Simulation summary

Task: estimate the r2SCANh result for Tb2MgZrO6 [P21/c].
Answer: ion-clamped dielectric constant 3.95, lowest zone-centre optical mode frequency 79 cm⁻¹ and highest zone-centre vibrational frequency including the LO shift 696 cm⁻¹

Task: estimate the hybrid DFT (HSE06) result for La6MgO4(PO4)4 [P-1].
Answer: ion-clamped dielectric constant 3.25, lowest zone-centre optical mode frequency 57 cm⁻¹ and highest zone-centre vibrational frequency including the LO shift 1171 cm⁻¹

Task: estimate the hybrid DFT (HSE06) result for CaHfTa2O8 [C2/c].
Answer: ion-clamped dielectric constant 4.07, lowest zone-centre optical mode frequency 65 cm⁻¹ and highest zone-centre vibrational frequency including the LO shift 869 cm⁻¹

Task: estimate the DFT (r2SCAN) result for MgZrTa2O8 [C2/c].
Answer: ion-clamped dielectric constant 4.46, lowest zone-centre optical mode frequency 73 cm⁻¹ and highest zone-centre vibrational frequency including the LO shift 856 cm⁻¹

Q: What does HSE06, on the structure from r2SCAN give for Li15MnO7N [Pm]?
A: The ion-clamped dielectric constant is 3.23.

Task: estimate the hybrid DFT (HSE06) result for TaBO4 [I41/amd].
Answer: ion-clamped dielectric constant 4.47, lowest zone-centre optical mode frequency 169 cm⁻¹ and highest zone-centre vibrational frequency including the LO shift 1195 cm⁻¹

Task: estimate the DFT (r2SCAN) result for NdAlO3 [Imma].
Answer: ion-clamped dielectric constant 4.24, lowest zone-centre optical mode frequency 52 cm⁻¹ and highest zone-centre vibrational frequency including the LO shift 776 cm⁻¹

Q: What does hybrid DFT (HSE06) give for bixbyite Al2O3 [Ia-3]?
A: The ion-clamped dielectric constant is 3.01, the lowest zone-centre optical mode frequency is 248 cm⁻¹ and the highest zone-centre vibrational frequency including the LO shift is 892 cm⁻¹.
Measurements on Al2O3 (phase not stated) find an electronic permittivity of 3.13 (square of refractive index).

Q: What does hybrid DFT (HSE06) give for Lu2Hf2O7 [Ama2]?
A: The ion-clamped dielectric constant is 4.00, the lowest zone-centre optical mode frequency is 55 cm⁻¹ and the highest zone-centre vibrational frequency including the LO shift is 832 cm⁻¹.

Q: What does hybrid DFT (HSE06) give for Lu2MgGeO6 [P2_1/c]?
A: The ion-clamped dielectric constant is 3.76, the lowest zone-centre optical mode frequency is 82 cm⁻¹ and the highest zone-centre vibrational frequency including the LO shift is 708 cm⁻¹.

Q: What does PBE0 give for ScGa3O6 [R3]?
A: The ion-clamped dielectric constant is 3.92, the lowest zone-centre optical mode frequency is 165 cm⁻¹ and the highest zone-centre vibrational frequency including the LO shift is 728 cm⁻¹.

Q: What does HSE06, on the structure from r2SCAN+U give for Mn2Sc3AlO8 [P4_332]?
A: The ion-clamped dielectric constant is 3.72.